When AlScHgSiO6 [No. 5] is calculated with r²SCAN (remark: with spin-orbit coupling), the formation energy with respect to competing phases is 44 meV/atom.
When CuBS2 [No. 33] is calculated with r²SCAN, the formation energy with respect to competing phases is -12 meV/atom.
We ran r²SCAN on pyrochlore Os2Lu2O7 and found that its formation energy with respect to competing phases is 40 meV/atom.
When GeSi14C15 [No. 8] is calculated with r2SCAN+rVV10, the formation energy with respect to competing phases is 26 meV/atom and the cohesive energy is 6.51 eV per atom.
We ran r²SCAN on Ba2Cu5Si2 [C2/m] and found that its formation energy with respect to competing phases is 32 meV/atom and its D(EF) is 0.20 per eV per atom.
We ran r²SCAN on Cu3LiSiTe2Se2 [No. 62] (remark: with spin-orbit coupling) and found that its formation energy with respect to competing phases is 71 meV/atom.
We ran r²SCAN on Bi6PbBa5O17F [No. 1] (remark: with spin-orbit coupling) and found that its formation energy with respect to competing phases is 45 meV/atom.
When Ru8ThNd7O24 [No. 6] is calculated with r²SCAN, the formation energy with respect to competing phases is 74 meV/atom and the D(EF) is 0.09 per eV per atom.
When In2Ga7AlAs10 [P1] is calculated with r2SCAN+rVV10, the formation energy with respect to competing phases is 17 meV/atom.
We ran r²SCAN on Ca2HfO4 [Pmc21] and found that its formation energy with respect to competing phases is 54 meV/atom.
We ran r2SCAN+rVV10 on WTeSe [P63mc] (remark: with spin-orbit coupling) and found that its formation energy with respect to competing phases is 51 meV/atom.
We ran r²SCAN on PbHfO3 (lead hafnate) [No. 55] (remark: with spin-orbit coupling) and found that its formation energy with respect to competing phases is 33 meV/atom.
We ran r²SCAN on OsZrB [No. 189] (remark: with spin-orbit coupling) and found that its formation energy with respect to competing phases is 65 meV/atom.
When CdI2-type titanium ditelluride is calculated with r2SCAN+D4, the formation energy with respect to competing phases is -35 meV/atom.
When Cu2TlO4 [No. 88] is calculated with r2SCAN+U+rVV10, the formation energy with respect to competing phases is 1 meV/atom.
When TiSi2O6 [No. 15] is calculated with HSE06, the formation energy with respect to competing phases is 39 meV/atom.